DFT results

Within v2-sregTM, B1 C1 Ge1 P1 Ti4 [P3m1, no. 156] (superlattice period 1 + 1) is found to have a density of states within about 0.4 eV of the Fermi level of 0.471 states/eV per atom.
Within PBEsol, Al1 Ga1 V1 Zn1 [Pmm2, no. 25] (superlattice period 2 + 2) is found to have a density of states within about 0.4 eV of the Fermi level of 0.573 states/eV per atom.
Within PBEsol, Co2 Ga3 Pt1 [P4/mmm, no. 123] is found to have a density of states within about 0.4 eV of the Fermi level of 0.422 states/eV per atom.
Within r2SCAN, Ba4Sr6PdPt [Pmmn] (2 + 2 superlattice) is found to have a density of states within about 0.4 eV of the Fermi level of 0.959 states/eV per atom.